Computed values

TiPt (Pnma), (010) surface, 8.9 Å film by r2SCAN meta-GGA (remark: doubtful: it includes the strain energy of another functional's geometry) -> surface energy σ 2.15 J/m²